compound, space group, system, method, remark, result
InGa5AlAs7, No. 160, "neutral missing Ga atom (site 1 of 5), vs. pure elements, 42 atoms/cell", DFT-PBEsol, doubtful, formation energy 3.3 eV
ScZrRu2, No. 225, "neutral missing Ru atom, vs. pure elements, 32 atoms/cell", PET-OMAD-S (machine-learned potential), -, formation energy 1.9 eV
Pd2Si, No. 157, "Ge on the Pd site (4-fold site), 1 out of 18", rev-vdW-DF2, -, "near-Fermi-level density of states (DOS, window half-width ≈ 0.4 eV) 0.238 states/eV per atom"
FeSi2, Cmce, -, PBEsol+DMFT, -, largest screened d-shell local moment in the paramagnetic phase 0.065 Bohr magnetons; largest equal-time local magnetic moment of any d shell 1.556 Bohr magnetons
Sc3PdGe3, No. 12, -, MACE-MPA-0 (machine-learned potential), -, Hill-averaged shear modulus GH 51.88 GPa; polycrystalline Young's modulus (Hill) 131.4 GPa; ν_VRH 0.267; polycrystalline longitudinal elastic wave velocity vl 5.300 km s⁻¹; transverse elastic wave velocity in the polycrystal 2.990 km s⁻¹; Debye temperature ΘD from the average sound velocity 372.6 K
Mg2LaPd, No. 63, "(100)-oriented surface, 10.7 Å thick", DFT-r2SCAN, -, "near-Fermi-level density of states (DOS, window half-width ≈ 0.2 eV) 0.729 states/eV per atom"
Nb6Mo5Rh, No. 71, "(001)-oriented surface, 13.5 Å thick", DFT-HSE06, -, work function φ 4.6 eV
MgMnP, No. 129, "(100)-oriented surface, 7.4 Å thick", DFT-r2SCAN, doubtful, spin polarization P close to the Fermi level 7.81 %
ordered In0.5Ga0.5S0.5Se0.5, No. 31, "(100)-oriented surface, 7.8 Å thick", DFT-PBEsol, -, avg. NN distance rNN 2.452 angstrom; separation of the film's two opposite outermost atomic planes 8.750 angstrom; shortest interatomic distance 2.289 angstrom
Sr2AgGe2, No. 12, -, DFT-PBEsol, -, "near-Fermi-level density of states (DOS, window half-width ≈ 0.2 eV) 0.403 states/eV per atom; Hill-averaged shear modulus GH 29.31 GPa; polycrystalline Young's modulus (Hill) 71.26 GPa; ν_VRH 0.216; polycrystalline longitudinal elastic wave velocity vl 3.788 km s⁻¹; transverse elastic wave velocity in the polycrystal 2.280 km s⁻¹"
Mg2Cd3SSe4, Cm, "neutral Se vacancy (site 2 of 4), 30-atom cell, from the pure elements", MACE-MPA-0 (machine-learned potential), -, formation energy 2.6 eV
Mg2Au3AgHg3, No. 8, -, r2SCAN-L, doubtful: it includes the strain energy of another functional's geometry, ΔEf -0.1 eV/atom